First-principles data

ordered In<sub>0.5</sub>Al<sub>0.5</sub>N (P3m1, no. 156)
functional: SevenNet-0 (machine-learned potential)
shear modulus (VRH average): 76.03 GPa
Young's modulus (Voigt–Reuss–Hill average): 197.7 GPa
elastic tensor component C<sub>11</sub>: 266.1 GPa
elastic tensor component C<sub>12</sub>: 118.1 GPa
elastic tensor component C<sub>13</sub>: 96.98 GPa
elastic tensor component C<sub>33</sub>: 327.6 GPa

lead strontium zirconium oxide (PbSrZr<sub>2</sub>O<sub>6</sub>) (Fm-3m, no. 225)
functional: SevenNet-0 (machine-learned potential)
shear modulus (VRH average): 78.02 GPa
Young's modulus (Voigt–Reuss–Hill average): 201.2 GPa
elastic tensor component C<sub>11</sub>: 301.4 GPa
elastic tensor component C<sub>12</sub>: 88.10 GPa
elastic tensor component C<sub>44</sub>: 63.17 GPa
Poisson's ratio (Voigt–Reuss–Hill average): 0.289